First-principles data

K3O3Tl (space group P21/c) was studied in r²SCAN, where its ρ equals 4.28 g cm⁻³ and its cohesive energy Ec equals 3.10 eV per atom.
Within r²SCAN, Fe2RhSi (space group R-3m) is found to have a ρ of 8.39 g cm⁻³, a ΔE vs. competing phases of 26 meV atom⁻¹, a cohesive energy Ec of 5.30 eV per atom and a total DOS at the Fermi energy of 0.44 per eV per atom.
Experimentally, VF2 (P42/mnm) has a density of 3960 kg/m³ (tetragonal). Within r2SCAN+U, VF2 (space group P42/mnm) is found to have a ρ of 3.94 g cm⁻³ and a ΔE vs. competing phases of -142 meV atom⁻¹.
Gd4BiO4Br (space group P42/mmc) was studied in r2SCAN+rVV10, where its ρ equals 8.30 g cm⁻³, its cohesive energy Ec equals 6.34 eV per atom and its total DOS at the Fermi energy equals 0.113 per eV per atom.
ScCoGeH2 (space group Cm) (no spin) was studied in r2SCAN+rVV10, where its ρ equals 5.70 g cm⁻³, its cohesive energy Ec equals 4.02 eV per atom and its total DOS at the Fermi energy equals 0.309 per eV per atom.
Experimentally, CsN3 (I4/mcm) has a density of 3.5 g/cm³ (approximate). Within r2SCAN+rVV10, CsN3 (space group P4/mmm) is found to have a ρ of 3.30 g cm⁻³, a ΔE vs. competing phases of 20 meV atom⁻¹ and a cohesive energy Ec of 4.02 eV per atom.
Within r2SCAN+U, LiNiCrF6 (space group P42nm) is found to have a ρ of 4.00 g cm⁻³ and a ΔE vs. competing phases of -18 meV atom⁻¹.
When B2O3 (amorphous) is measured, the density is 1.85 g/cm³ (annealed glass). When B2O3 (phase not stated) is measured, the cohesive energy is 6.467 eV per atom (heats of formation). B2O3 (space group Cc) was studied in r²SCAN, where its ρ equals 1.02 g cm⁻³ and its cohesive energy Ec equals 6.68 eV per atom.